Simulation summary

Formula & Symmetry & Functional & Volume [Å³ per atom] \\
\hline
W-Mo-Ir-Ru compound WMoIrRu & Pmmm, no. 47 & TM & 14.7 \\
HfZrSi4C6 & Cm, no. 8 & PET-OMat-S (machine-learned potential) & 12.2 \\